## orthorhombic ordered Ge$_{0.5}$Si$_{0.5}$O$_2$ (Cmmm, no. 65), +1% biaxial strain parallel to (001)
r²SCAN results
frequency of the lowest Γ-point optical mode (negative values denote imaginary frequencies): 199.3 cm⁻¹
direction-averaged lattice contribution to the thermal conductivity at 300 K: 47.24 W/m-K
κ$_l$,avg (300 K, no isotope scattering): 49.29 W/m-K